## heavily F-doped In$_2$O$_3$ (Ia-3) with 1.04% substitution on the O sublattice (4.8×10²⁰ cm⁻³), periodic neutral impurities, r2SCAN lattice of the undoped host, spin-orbit coupling neglected
LAK on r²SCAN geometries results
remark: not checked against measurements
impurity potential seen by electrons 0.99 eV from E$_C$ at a crystal momentum transfer of 0.54 Å⁻¹ (rms matrix element × V$_{cell}$): 51 eV Å³

## the transition state of the gas-phase silylation ScCp2Cl + SiH4 → Sc(SiH3)CpCl + CpH, singlet path
ωB97X-D3(BJ) results
r(H–C) for the bond being formed: 1.20 angstrom
MBO of the forming H–C bond: 0.66